With r2SCAN+U, we obtain for K3Ag2CrF9 (P-3m1) a Drude plasma frequency of 0.61 eV, a square root of the mean-square Fermi velocity of 1.08 ×10⁵ m/s, a ρ·λ of 168 ×10⁻¹⁶ Ω m², a lowest Drude plasma frequency of 0.41 eV, a Drude plasma energy (maximum over directions) of 0.68 eV and a ρ0λ along the best axis of 141 ×10⁻¹⁶ Ω m².
Calculations on BaIr₃Ge₂ (P6/mmm) with DFT (r2SCAN) yield a Drude plasma frequency of 5.03 eV, a square root of the mean-square Fermi velocity of 7.47 ×10⁵ m/s, a ρ·λ of 16.1 ×10⁻¹⁶ Ω m², a lowest Drude plasma frequency of 2.87 eV, a Drude plasma energy (maximum over directions) of 7.71 eV and a ρ0λ along the best axis of 7.60 ×10⁻¹⁶ Ω m².
With DFT (r2SCAN), we obtain for LaRh₃ (P6₃/mmc) a Drude plasma frequency of 3.56 eV, a square root of the mean-square Fermi velocity of 3.20 ×10⁵ m/s, a ρ·λ of 13.5 ×10⁻¹⁶ Ω m², a lowest Drude plasma frequency of 3.19 eV, a Drude plasma energy (maximum over directions) of 3.73 eV and a ρ0λ along the best axis of 12.4 ×10⁻¹⁶ Ω m².
Calculations on CuSe2 (P63/mmc) with DFT (r2SCAN) yield a Drude plasma frequency of 4.38 eV, a square root of the mean-square Fermi velocity of 5.71 ×10⁵ m/s, a ρ·λ of 15.3 ×10⁻¹⁶ Ω m², a lowest Drude plasma frequency of 3.97 eV, a Drude plasma energy (maximum over directions) of 5.11 eV and a ρ0λ along the best axis of 11.7 ×10⁻¹⁶ Ω m². In the lab, CuSe2 (phase not stated) shows a plasma energy of 5.4 eV (approximate, free-carrier part with interband transitions removed, reflectivity Drude-oscillator fit).
With DFT (r2SCAN), we obtain for Mg₂Zr₂Zn₁₅ (R-3m) a Drude plasma frequency of 3.66 eV, a square root of the mean-square Fermi velocity of 6.21 ×10⁵ m/s, a ρ·λ of 24.5 ×10⁻¹⁶ Ω m², a lowest Drude plasma frequency of 3.46 eV, a Drude plasma energy (maximum over directions) of 4.04 eV and a ρ0λ along the best axis of 21.4 ×10⁻¹⁶ Ω m².
Calculations on LaTaRu₂ (P4/mmm) with DFT (r2SCAN) yield a Drude plasma frequency of 5.03 eV, a square root of the mean-square Fermi velocity of 4.80 ×10⁵ m/s, a ρ·λ of 10.7 ×10⁻¹⁶ Ω m², a lowest Drude plasma frequency of 4.77 eV, a Drude plasma energy (maximum over directions) of 5.16 eV and a ρ0λ along the best axis of 9.32 ×10⁻¹⁶ Ω m².
Calculations on Y₆CoSe₅ (C2/m) with DFT (r2SCAN) yield a Drude plasma frequency of 1.34 eV, a square root of the mean-square Fermi velocity of 2.10 ×10⁵ m/s, a ρ·λ of 60.8 ×10⁻¹⁶ Ω m², a lowest Drude plasma frequency of 1.22 eV, a Drude plasma energy (maximum over directions) of 1.44 eV and a ρ0λ along the best axis of 53.5 ×10⁻¹⁶ Ω m².
With DFT (r2SCAN), we obtain for YSc₃Pt₄ (P4/mmm) a Drude plasma frequency of 6.65 eV, a square root of the mean-square Fermi velocity of 7.61 ×10⁵ m/s, a ρ·λ of 8.72 ×10⁻¹⁶ Ω m², a lowest Drude plasma frequency of 6.63 eV, a Drude plasma energy (maximum over directions) of 6.65 eV and a ρ0λ along the best axis of 8.66 ×10⁻¹⁶ Ω m².
Calculations on TiMoSi₄ (C2/m) with DFT (r2SCAN) yield a Drude plasma frequency of 4.78 eV, a square root of the mean-square Fermi velocity of 6.39 ×10⁵ m/s, a ρ·λ of 14.3 ×10⁻¹⁶ Ω m², a lowest Drude plasma frequency of 3.78 eV, a Drude plasma energy (maximum over directions) of 5.63 eV and a ρ0λ along the best axis of 10.8 ×10⁻¹⁶ Ω m².
Calculations on ZrNbMo₁₄ (Cmmm) with DFT (r2SCAN) yield a Drude plasma frequency of 7.10 eV, a square root of the mean-square Fermi velocity of 7.93 ×10⁵ m/s, a ρ·λ of 8.25 ×10⁻¹⁶ Ω m², a lowest Drude plasma frequency of 6.55 eV, a Drude plasma energy (maximum over directions) of 7.41 eV and a ρ0λ along the best axis of 7.57 ×10⁻¹⁶ Ω m².
With DFT (r2SCAN), we obtain for HfTi₄Al (Cmmm) a Drude plasma frequency of 2.61 eV, a square root of the mean-square Fermi velocity of 1.98 ×10⁵ m/s, a ρ·λ of 15.5 ×10⁻¹⁶ Ω m², a lowest Drude plasma frequency of 2.44 eV, a Drude plasma energy (maximum over directions) of 2.82 eV and a ρ0λ along the best axis of 14.8 ×10⁻¹⁶ Ω m².
With DFT (r2SCAN), we obtain for HoCu₄Al₈ (I4/mmm) a Drude plasma frequency of 4.43 eV, a square root of the mean-square Fermi velocity of 6.73 ×10⁵ m/s, a ρ·λ of 17.6 ×10⁻¹⁶ Ω m², a lowest Drude plasma frequency of 4.37 eV, a Drude plasma energy (maximum over directions) of 4.54 eV and a ρ0λ along the best axis of 16.5 ×10⁻¹⁶ Ω m².
With DFT (r2SCAN), we obtain for HfCrGe (I4/mmm) a Drude plasma frequency of 3.27 eV, a square root of the mean-square Fermi velocity of 4.20 ×10⁵ m/s, a ρ·λ of 20.7 ×10⁻¹⁶ Ω m², a lowest Drude plasma frequency of 2.55 eV, a Drude plasma energy (maximum over directions) of 3.58 eV and a ρ0λ along the best axis of 17.0 ×10⁻¹⁶ Ω m².
With r2SCAN+rVV10, we obtain for Cu₂SnTe₃ (Cc) a Drude plasma frequency of 0.67 eV, a square root of the mean-square Fermi velocity of 3.13 ×10⁵ m/s, a ρ·λ of 362 ×10⁻¹⁶ Ω m², a lowest Drude plasma frequency of 0.48 eV, a Drude plasma energy (maximum over directions) of 0.88 eV and a ρ0λ along the best axis of 221 ×10⁻¹⁶ Ω m².
With DFT (r2SCAN), we obtain for SrNi2Ga2 (P4/nmm) a Drude plasma frequency of 4.57 eV, a square root of the mean-square Fermi velocity of 4.81 ×10⁵ m/s, a ρ·λ of 11.9 ×10⁻¹⁶ Ω m², a lowest Drude plasma frequency of 3.21 eV, a Drude plasma energy (maximum over directions) of 5.11 eV and a ρ0λ along the best axis of 9.28 ×10⁻¹⁶ Ω m².
Calculations on SrAgGa (P6₃/mmc) with DFT (r2SCAN) yield a Drude plasma frequency of 5.38 eV, a square root of the mean-square Fermi velocity of 6.44 ×10⁵ m/s, a ρ·λ of 11.7 ×10⁻¹⁶ Ω m², a lowest Drude plasma frequency of 5.01 eV, a Drude plasma energy (maximum over directions) of 5.55 eV and a ρ0λ along the best axis of 11.3 ×10⁻¹⁶ Ω m².
With DFT (r2SCAN), we obtain for Y4Ta2Si3C3 (C2/c) a Drude plasma frequency of 2.58 eV, a square root of the mean-square Fermi velocity of 3.46 ×10⁵ m/s, a ρ·λ of 26.9 ×10⁻¹⁶ Ω m², a lowest Drude plasma frequency of 1.38 eV, a Drude plasma energy (maximum over directions) of 3.19 eV and a ρ0λ along the best axis of 18.1 ×10⁻¹⁶ Ω m².
With DFT (r2SCAN), we obtain for Ca2Ag2Si (C2/c) a Drude plasma frequency of 2.03 eV, a square root of the mean-square Fermi velocity of 3.73 ×10⁵ m/s, a ρ·λ of 47.9 ×10⁻¹⁶ Ω m², a lowest Drude plasma frequency of 1.67 eV, a Drude plasma energy (maximum over directions) of 2.42 eV and a ρ0λ along the best axis of 38.8 ×10⁻¹⁶ Ω m².
Calculations on Sc3PS2 (P-3m1) with DFT (r2SCAN) yield a Drude plasma frequency of 5.48 eV, a square root of the mean-square Fermi velocity of 6.80 ×10⁵ m/s, a ρ·λ of 11.8 ×10⁻¹⁶ Ω m², a lowest Drude plasma frequency of 5.46 eV, a Drude plasma energy (maximum over directions) of 5.49 eV and a ρ0λ along the best axis of 11.7 ×10⁻¹⁶ Ω m².
With DFT (r2SCAN), we obtain for LaPdAu₃ (P2₁/m) a Drude plasma frequency of 3.30 eV, a square root of the mean-square Fermi velocity of 4.90 ×10⁵ m/s, a ρ·λ of 23.5 ×10⁻¹⁶ Ω m², a lowest Drude plasma frequency of 3.09 eV, a Drude plasma energy (maximum over directions) of 3.47 eV and a ρ0λ along the best axis of 21.0 ×10⁻¹⁶ Ω m².
With DFT (r2SCAN), we obtain for CaCoSn₂ (Cmcm) a Drude plasma frequency of 3.17 eV, a square root of the mean-square Fermi velocity of 4.65 ×10⁵ m/s, a ρ·λ of 24.4 ×10⁻¹⁶ Ω m², a lowest Drude plasma frequency of 1.74 eV, a Drude plasma energy (maximum over directions) of 4.10 eV and a ρ0λ along the best axis of 14.5 ×10⁻¹⁶ Ω m².
Calculations on BaIrN (P4₂/mmc) with DFT (r2SCAN) yield a Drude plasma frequency of 5.08 eV, a square root of the mean-square Fermi velocity of 7.82 ×10⁵ m/s, a ρ·λ of 15.8 ×10⁻¹⁶ Ω m², a lowest Drude plasma frequency of 2.16 eV, a Drude plasma energy (maximum over directions) of 6.03 eV and a ρ0λ along the best axis of 11.6 ×10⁻¹⁶ Ω m².
Calculations on La₃Pt₄Zn₂ (C2/m) with DFT (r2SCAN) yield a Drude plasma frequency of 3.48 eV, a square root of the mean-square Fermi velocity of 4.22 ×10⁵ m/s, a ρ·λ of 18.7 ×10⁻¹⁶ Ω m², a lowest Drude plasma frequency of 2.81 eV, a Drude plasma energy (maximum over directions) of 3.98 eV and a ρ0λ along the best axis of 14.8 ×10⁻¹⁶ Ω m².
With DFT (r2SCAN), we obtain for hcp yttrium a Drude plasma frequency of 3.07 eV, a square root of the mean-square Fermi velocity of 3.75 ×10⁵ m/s, a ρ·λ of 20.5 ×10⁻¹⁶ Ω m², a lowest Drude plasma frequency of 2.74 eV, a Drude plasma energy (maximum over directions) of 3.63 eV and a ρ0λ along the best axis of 15.2 ×10⁻¹⁶ Ω m².